{"compound": "lone Fe adatom at a square-microfaceted A step on Rh(111)", "method": "DFT-PBEsol", "nearest-neighbour distance to Rh at the foot of the step [Å]": 2.41, "q_Bader at the step foot [e]": 0.52, "Hirshfeld spin moment, absolute value, at the step's foot [μB]": 3.25}